{"formula": "Pb2O3", "sg": "Pnma", "xc": "rev-vdW-DF2", "remark": "doubtful: it includes the strain energy of another functional's geometry", "ΔEf [eV per atom]": -1.13, "experiment": "Pb2O3 (P21/c): formation enthalpy = -491.7 kJ/mol (298 K)"}
{"formula": "Sc3Rh2In3", "sg": "P-62m", "xc": "rMS-RPBEl", "remark": "doubtful: it includes the strain energy of another functional's geometry", "ΔEf [eV per atom]": -0.70}
{"formula": "TaZr4S10", "sg": "C2/m", "case": "isolated sheet, 1L", "xc": "DFT (LDA)", "remark": "doubtful: it includes the strain energy of another functional's geometry", "ΔEf [eV per atom]": -1.60}
{"formula": "ordered Ba0.75Sr0.25O", "sg": "Cmmm", "xc": "DFT-HSE06", "ΔEf [eV per atom]": -2.59}
{"formula": "NiPt2Zr3Ge3", "sg": "Imm2", "xc": "DFT-HSE06", "ΔEf [eV per atom]": -1.09}
{"formula": "AgMoZr6", "sg": "C2/m", "xc": "DFT-r2SCAN", "ΔEf [eV per atom]": 0.00}
{"formula": "Hg8Zn4Se6TeS5", "sg": "Cm", "xc": "DFT-r2SCAN", "ΔEf [eV per atom]": -0.39}
{"formula": "MoMnP2", "sg": "P6_3/mmc", "xc": "DFT-PBEsol", "ΔEf [eV per atom]": -0.69}
{"formula": "RhLaSiN", "sg": "P4/nmm", "xc": "DFT-r2SCAN", "ΔEf [eV per atom]": -1.41}
{"formula": "Sn2Si5", "sg": "C2/m", "xc": "DFT (LDA)", "remark": "doubtful: it includes the strain energy of another functional's geometry", "ΔEf [eV per atom]": 0.11}
{"formula": "Ag3PS3", "sg": "R3c", "xc": "rSCAN", "remark": "doubtful: it includes the strain energy of another functional's geometry", "ΔEf [eV per atom]": -0.17}
{"formula": "Pb2V6O", "sg": "P-3m1", "xc": "DFT-r2SCAN", "ΔEf [eV per atom]": -0.35}
{"formula": "Rb2SbF5", "sg": "Cmcm", "xc": "DFT (LDA)", "remark": "doubtful: it includes the strain energy of another functional's geometry", "ΔEf [eV per atom]": -2.72}
{"formula": "AgSbF6", "sg": "Fm-3m", "xc": "DFT-PBEsol", "ΔEf [eV per atom]": -2.00}
{"formula": "Cs2Se3", "sg": "Cmc21", "xc": "DFT-PBEsol", "ΔEf [eV per atom]": -0.84}
{"formula": "Cu2Ta3NbSb6", "sg": "Fmm2", "xc": "mBEEF", "ΔEf [eV per atom]": -0.14}
{"formula": "ordered Na0.75Li0.25PoSeS", "sg": "C222", "xc": "PET-MAD-S 1.6 (machine-learned potential)", "ΔEf [eV per atom]": -0.60}
{"formula": "MnBaP2S8", "sg": "P-3", "xc": "N12", "remark": "doubtful: it includes the strain energy of another functional's geometry", "ΔEf [eV per atom]": -0.53}
{"formula": "AlGaZn2Ca", "sg": "Imm2", "xc": "vdW-DF-cx", "remark": "doubtful: it includes the strain energy of another functional's geometry", "ΔEf [eV per atom]": -0.33}
{"formula": "Sc4Y5Mg", "sg": "P4/mmm", "xc": "DFT-PBEsol", "ΔEf [eV per atom]": 0.03}
{"formula": "Mg12PdIn3", "sg": "P4/mmm", "xc": "SCAN+rVV10", "ΔEf [eV per atom]": -0.22}
{"formula": "ordered InAl0.5Ga0.5Se3", "sg": "P1", "xc": "DFT-r2SCAN", "ΔEf [eV per atom]": -0.77}
{"formula": "AlTlPo2", "sg": "I4/mcm", "xc": "rMS-RPBEl", "ΔEf [eV per atom]": -0.23}
{"formula": "Mg3Y3Hg3Tl2In", "sg": "Imm2", "xc": "DFT-r2SCAN", "ΔEf [eV per atom]": -0.43}
{"formula": "Zn5MgSSe5", "sg": "Pm", "xc": "DFT-HSE06", "ΔEf [eV per atom]": -0.97}
{"formula": "BaCa3Mg4P4H4", "sg": "I4mm", "xc": "DFT-r2SCAN", "ΔEf [eV per atom]": -0.90}
{"formula": "In3Sc2YN6", "sg": "Cm", "xc": "DFT (LDA)", "remark": "doubtful: it includes the strain energy of another functional's geometry", "ΔEf [eV per atom]": -1.06}
{"formula": "Ru3Nb2Ti", "sg": "P-3m1", "xc": "rev-vdW-DF2", "remark": "doubtful: it includes the strain energy of another functional's geometry", "ΔEf [eV per atom]": -0.36}
{"formula": "MoCsO3", "sg": "P2_1/m", "xc": "DFT (LDA)", "remark": "doubtful: it includes the strain energy of another functional's geometry", "ΔEf [eV per atom]": -2.23}
{"formula": "Ag6LaBa2", "sg": "P6/mmm", "xc": "DFT-r2SCAN", "ΔEf [eV per atom]": -0.26}
{"formula": "W2B", "sg": "I4/mcm", "xc": "DFT-r2SCAN", "ΔEf [eV per atom]": -0.26, "experiment": "formation enthalpy = -87 kJ/mol (single crystal)"}
{"formula": "Ga2ScLa", "sg": "P4/mmm", "xc": "PET-MAD-S 1.6 (machine-learned potential)", "ΔEf [eV per atom]": -0.63}